{"formula": "wurtzite GaN with As on 4.17% of the anion sites", "case": "stress-free, Ga48N46As2 cell", "xc": "r²SCAN", "remark": "not checked against measurements", "static dielectric constant perpendicular to c at fixed strain": 10.07, "ε_33^S (static)": 11.43}
{"formula": "(Ca, Zr)-codoped w-GaN with Ca on 16.7% and Zr on 16.7% of cation sites", "case": "(0001) film, equibiaxial strain 0%, one SQS realization, cell contents Ga32Ca8Zr8N48", "xc": "r²SCAN", "remark": "not checked against measurements", "static dielectric constant perpendicular to c at fixed strain": 11.64, "ε_33^S (static)": 14.63}